Simulation summary

A neutral Cu antisite on the Ti site (Cu_Ti) in TiCuAl (#156) (supercell of 27 atoms) was studied in DFT-PBEsol (remark: doubtful: the moment doesn't fit the electron count, so bands are partly filled on this k-mesh), where its net spin moment of the cell equals 0.739 μB and its largest spin moment on one atom equals 0.076 μB.
Within DFT-PBEsol, the (110) surface plane of B2 CoFe (#221) (thickness t = 10.0 Å) (remark: doubtful: it includes the strain energy of another functional's geometry) is found to have a surface energy of 2.7 J/m2.
Hf4TaVNb2N8 (Fmm2) was studied in DFT-PBEsol, where its density of states within about 0.4 eV of the Fermi level equals 0.362 states/eV per atom and its energy of mixing from Hf2TaNbN4 and Hf2VNbN4 in the Pmm2 structure equals -3.157 meV/atom.
Within DFT-r2SCAN, a neutral missing Se atom (v_Se) (site 1 of 4) in ordered Mg0.2Zn0.8S0.2Se0.8 (#160) (supercell of 30 atoms) is found to have a calculated widest gap near the Fermi level of 1.760 eV and a calculated gap between filled and empty levels of 1.760 eV.
Within DFT-r2SCAN, the (001) surface plane of MgAg2 (#71) (thickness t = 8.8 Å) (remark: doubtful: it includes the strain energy of another functional's geometry) is found to have a surface energy of 1.1 J/m2.
Within PBE+D3(BJ), the (001) surface plane of cassiterite (SnO2) (thickness t = 4.8 Å) (remark: doubtful: it includes the strain energy of another functional's geometry) is found to have a surface energy of 2.3 J/m2.
MoSi3C4 (#156) was studied in PET-OMat-S (machine-learned potential), where its bulk modulus equals 205 GPa.
The (100) surface plane of AuSn2Sb2 (#41) (thickness t = 13.1 Å) was studied in DFT-PBEsol, where its density of states within about 0.2 eV of the Fermi level equals 0.357 states/eV per atom.